Simulation summary

Task: estimate the r²SCAN result for Fe2Co2NiAl [P-3m1].
Answer: magnetic moment 1.7 μB per atom

Q: What does GGA-PBEsol give for HfNbN [P4/mmm]?
A: The magnetic moment is 0.0 μB per atom.